## Li2MgHg (P4/mmm)
r2SCAN results
remark: doubtful: the cell and its end members may not have kept one structure
energy relative to the composition-weighted average of LiHg and LiMg in their Pm-3m forms: -37.46 meV per atom